Si-site B impurity in the amorphous overlayer of Ti0.50(Si,Ge)0.50/Si0.5Ge0.5 contact sample #18 (site #1, neighbors Ti ×1, Ge ×3, Si ×1)
functional: HSE06 + spin-orbit coupling
impurity segregation energy from the bulk: -0.07 eV
change in n-type Schottky barrier height: 0.120 eV

a-Ni0.50Si0.50/Si interface model 4 with Sb_Si in plane 3 (site 3, 4 Si in the first shell)
functional: r2SCAN (VASP, unrelaxed, k points: 4, spin orbit: False)
impurity segregation energy from the bulk: -0.72 eV
change in n-type Schottky barrier height: -0.782 eV